{"compound": "monoclinic Al9Rh2", "space_group": "P21/c", "system": "(010) facet, Al termination above Al", "method": "r2SCAN meta-GGA", "isotropic part of the surface stress tensor (positive for tension) [N/m]": 0.3}
{"compound": "C6H6CuN8O4", "space_group": "P21/c", "system": "(001) surface, ending in N (out of ON2) over N, CH, ON (out of ON2) and N", "method": "r2SCAN+rVV10", "surface relaxation Δz of the outer N atoms (relative to the slab center, outward positive) [Å]": -0.12}